Computed values

When LiMg6GaO8 (space group P4/mmm) is calculated with r²SCAN, the ΔHf is -2.74 eV per atom.
We ran r²SCAN+rVV10 on YCuNiS4 (space group Pnma) and found that its density ρ is 4.22 g/cm³, its energy above the lowest-energy combination of other phases is 180 meV per atom, its cohesive energy (E_coh) is 4.62 eV per atom and its Fermi-level density of states is 0.09 per eV per atom.